Calculated properties

Co(CO)3(NO)* dissociation into Co(CO)3* and NO* on the Co/Si-terminated CoSi2(110) surface / RPBE//rev-vdW-DF2 (remark: a bond is so stretched that an adsorbate may be little more than its pieces; a ligand is bound by another atom than usual; the saddle has no imaginary mode on a rigid slab; it probably has a faster way to split; the top lies below the separated reactants or products) / activation energy from the adsorbed reactant -0.07 eV
ordered Mg0.5Zn0.5O (space group Pmc2_1), point defect Li_Mg, an ordered alloy, in the growth that favours it most, with chemical potentials relative to the elements of -2.48 eV for Li and -4.85 eV for Mg / r2SCAN with HSE06 band edges + a polaron self-interaction correction (remark: the host itself is unstable; the chemical potentials are unsure; not checked against measurements) / formation energy (charge 0, Fermi level at VBM) 1.39 eV
α-cristobalite SiO2(101) at a surface fluorine density of 4.9 nm⁻², ligand transfer F* + ZrCl4 → Cl* + ZrFCl3, which hands Cl to a top Si atom (originally bonded to 3 O and 1 F), 1.63 nm² cell / ωB97M-V//r2SCAN+rVV10 (remark: r2SCAN+rVV10 missed its lab check on barriers; a higher saddle may lie on the way) / activation barrier relative to the adsorbed state 0.96 eV / TS energy relative to separated reactants 0.47 eV / backward barrier from the adsorbed product state 0.70 eV / Ea,overall (largest rise from any state to a later one, incl. desorption) 0.96 eV
amorphous In-Ga-O with In:Ga = 1:1, O atom (bonded to 3 In and 1 Ga at 1.88 to 2.36 Å) (the lower in coupling of 2 such), defect-free, quenched sample 7 / HSE06 on r2SCAN geometries (remark: such values missed their lab check; a learned potential made the glass) / ¹⁷O NMR quadrupolar coupling parameter C_Q -2.34 MHz
aluminum antimonide (space group F-43m), point defect Ta_Al, neutral, 2 unpaired electrons, 1e20 defects/cm³ / PBEsol (partly with r2SCAN force constants) + T-matrix and Boltzmann transport (remark: the same calculation in r2SCAN missed its lab check; leaves out scattering by the defect's spin or reorientation) / average inverse phonon lifetime due to defects at 0.5 THz 0.25 ns⁻¹ / average inverse phonon lifetime due to defects at 1 THz 11 ns⁻¹ / average inverse phonon lifetime due to defects at 1.5 THz 100 ns⁻¹ / average inverse phonon lifetime due to defects at 2 THz 59 ns⁻¹ / average inverse phonon lifetime due to defects at 3 THz 16 ns⁻¹
one N atom on free-standing graphene with a divacancy rebuilt as three pentagons and three heptagons, at the transition state for passing through / r2SCAN+rVV10 (remark: bonds of the sheet break open) / net spin magnetisation 0.00 μ_B
Ge-Ge bond oxidation by aqueous H2SO5 in wet etching of germanium (modeled as a Ge(GeH3)(OH)2-GeH3 cluster), 3 further explicit waters, etchant at 1 mol/L, its parts already together, multistep oxidation / ωB97M-V/C-PCM//B3LYP-D4 (remark: this method missed its lab check; probably too high, as this functional overestimates saddles with a long O-O bond; ωB97M-V's barriers for Ge and SiGe are far above those from measured etch rates) / ΔG‡ at 25 °C (maximum rise in G from the reactants or any prior minimum) 108.2 kJ mol⁻¹ / log10 of the Eyring rate constant per bond (s⁻¹) at 25 °C and 1 M preassociated etchant -6.2
elementary step CH3CH2I* → CH2CH2I* + H* on F-covered Rh(111) with 9.9 preadsorbed F atoms per nm², 1.01 nm² cell / harmonic transition-state theory on optB88-vdW//rev-vdW-DF2 (remark: the same calculation in rev-vdW-DF2 missed its lab check on clean surfaces' barriers; the barrier may be too high, as the path starts above the reactants' lowest state; any barrier to entering the layer is left out) / log₁₀ of the reaction probability per gas-surface collision at 300 °C, without blocking by the layer 0.0
LaF3(0001) slab, ligand transfer F* + GaCl3 → Cl* + GaFCl2, which hands Cl to a top La atom (originally bonded to 9 F), 1.33 nm² cell / r2SCAN+rVV10 / ZPVE correction to the activation barrier from the adsorbed state 0.00 eV / ZPE correction to the transition-state energy (vs. separated reactants) 0.03 eV / zero-point energy change upon adsorption prior to reaction 0.03 eV / ΔZPE of reaction (separated reactants → separated products) 0.00 eV
Mo atom inserted into amorphous Y2O3, mean over cells' lowest sites / DD-PBE0 on r2SCAN geometries (remark: not checked against measurements; a learned potential made the glass) / (+5/+6) transition level above the valence band 2.13 eV / (+4/+5) transition level above the valence band 2.31 eV / (+3/+4) transition level above the valence band 3.20 eV
layered hexagonal (held flat) AlN with Mg on 25% of the cation sites and Zr on 25% of the cation sites, with the dopants filling whole columns along c, stress-free, Al24Mg12Zr12N48 cell / r2SCAN (remark: not checked against measurements) / cell length a 3.463 Å / lattice parameter c 4.450 Å
Zn substituted at the W position in non-crystalline W50Si20N30, mean over sites / r2SCAN (remark: not checked against measurements; a learned potential made the glass; only 2 sites gave a value; sites were chosen for an easy hop of the host's atom) / Em into a neighbouring V_W 0.34 eV
amorphous In-Zn-O with In:Zn = 2:1, In atom (bonded to 4 O; to 5 O without the defect; 2.31 Å from the defect) at an O vacancy (charge +2; the missing O was bonded to 3 In and 1 Zn; nearest metals In at 2.3 Å, In at 2.3 Å, In at 2.6 Å, Zn at 2.7 Å and In at 3.3 Å) / r2SCAN (remark: such values missed their lab check, which had only other elements; a learned potential made the glass; includes a lasting rearrangement of the glass) / C_Q (e²qQ/h) of ¹¹⁵In 219 MHz / η (EFG) 0.35
palladium silicide (space group P-62m), He bound to the Pd vacancy, the lowest of the inequivalent Pd sites / RPBE on rescaled r2SCAN geometries (remark: not checked against measurements) / log₁₀ cv for 50% He trapping at 100 °C (cv in vacancies per host atom) -18.0 / log₁₀ cv for 50% He trapping at 400 °C (cv in vacancies per host atom) -10.3 / log₁₀ cv for 50% He trapping at 800 °C (cv in vacancies per host atom) -6.7
osmium (space group P6_3/mmc), Ir solute / PBEsol on r2SCAN geometries (remark: the same calculation in r2SCAN missed its lab check on differences between solutes) / activation energy for vacancy-mediated diffusion at equilibrium, referenced to the most stable site 6.58 eV
reaction MoH2Cp2* → MoH2(cyclo[CCHCHCHCH])(Cp)* + H* on Mo(110) precovered with 11.4 H per nm², 1.75 nm² cell / harmonic transition-state theory on RPBE//rev-vdW-DF2 (remark: an adsorbate's ring lies on the surface, and has nearly left its metal; an adsorbed state may be short-lived; the barrier may be far too high, as the path may not begin at the reactant's lowest pose; may be too fast, as any rise to the separated fragments isn't counted) / log10 of the forward rate constant in s⁻¹ at 200 °C 3.9 / log10 of the forward rate constant in s⁻¹ at 300 °C 5.5 / log10 of the forward rate constant in s⁻¹ at 400 °C 6.7